Computed values

Formula, Case, Functional, Remark, Result
W(110)/a-SiO2/W(110) stack with 1.8 extra O atoms per nm², O atom (bonded to 2 Si at 1.61 to 1.67 Å with an angle of 126°; 2.4 Å from the defect's centre; 3.4 Å into the amorphous SiO2 from the electrode's outer plane) at an O vacancy (1.7 Å into the amorphous SiO2 from the electrode's outer plane) in a stack, PBEsol ΔSCF on r²SCAN geometries, "atoms' shifts narrowly missed their lab check; one small model of the interface; the stack has a lower, rebuilt form", O 1s core-level shift (CLS) referenced to the same atom in the defect-free cell -0.77 eV; O 1s initial-state shift referenced to the same atom without the defect -0.24 eV; contribution of final-state screening to the oxygen 1s XPS shift compared with the same atom without the defect -0.53 eV
pristine Ti(0001), "ordered monolayer of the carboxylic acid C7H6O2 (R-COOH → RCOO* + ½ H2, R = phenyl), 4.49 molecules/nm², 2 per cell", optB88-vdW on rev-vdW-DF2 geometries, not checked against measurements; r2SCAN+rVV10's magnetism here may be an artefact; noisy by about 0.05 eV, work function Φ of the uncoated substrate 4.58 eV
α-cristobalite SiO2(101) with 2.4 OSiMe3 and 2.4 OH per nm², "those unreacted C-H bonds that were held in place (27 per cell) around the step O-H* + HfCl4 → O-HfCl3* + HCl, 1.6 nm² cell", finite-field PBEsol, not checked against measurements; one of several forms of this termination; each bond is taken as a local mode, total IR intensity of their stretching modes before the reaction step (electric field normal to the surface) 20 km/mol
amorphous In-Ga-O with In:Ga = 3:1, "O vacancy with one H 2.6 Å away (charge 0; as H on metal; the missing O was bonded to 2 In and 1 Ga; the metals nearest to the vacant site are Ga at 1.9 Å, In at 2.3 Å, In at 2.3 Å, Ga at 3.0 Å and In at 3.4 Å)", LAK on r²SCAN geometries, not checked against measurements; a learned potential made the glass; this form is never the stable one in HSE06, "standard deviation of the full EPR spectrum due to In, Ga and H hyperfine splittings 95.1 mT; standard deviation σ of the entire In, Ga and H hyperfine pattern in ESR after removing the nucleus with the largest contribution 22.5 mT; participation ratio P of the spin distribution (~180-atom cell, whole cell = 1) 0.031"
orthorhombic Sb2Se3, F interstitial defect (F_i), r²SCAN+rVV10, -, "nearest-neighbour F–Sb distance, charge state +1 2.04 Å; nearest-neighbour F–Sb distance, charge state -1 2.24 Å"
OH⁻-induced splitting of GeH2(OH)-SeGeH3 (GeSe model cluster) at its Ge–Se bond under aqueous conditions, "extra explicit H2O: 3, etchant: 1 mol/L, pathway: direct, no adduct", LC-ωPBE-D3(BJ)/SMD//B3LYP-D4, this method missed its lab check, largest free energy barrier at 25 °C measured from the reactants or any preceding minimum 46.5 kJ/mol; log10(k_Eyring/s⁻¹) per bond at 25 °C with 1 mol/L etchant 4.6
m-HfO2(-111) fluorinated to 18.3 F per nm², "ligand transfer F* + Ga(CH3)3 → CH3* + GaF(CH3)2, which hands CH3 to a top Hf atom (originally bonded to 5 F and 3 O), 1.31 nm² slab cell", HSE06-D3(BJ)//r²SCAN+rVV10, "not checked against measurements; the starting site has a lower form; the surface is metastable, as it has a lower form", E(most strongly bound state found) − E(separated reactants) -1.25 eV; E(separated products) − E(most strongly bound state found) 2.18 eV
F_O defect in melt-quenched amorphous InGaZnO4 (quench rate: 270 K/ps), "oxygen position formerly bound to one gallium (1.82 Å) and two indium atoms (2.13, 2.18 Å)", HISS, a learned potential made the glass; not checked against measurements; one site in one model, "Fermi level, counted upwards from the conduction band minimum, at which the ion takes two electrons and parts into a neutral O vacancy and a distant ion (charge +1) 0.19 eV"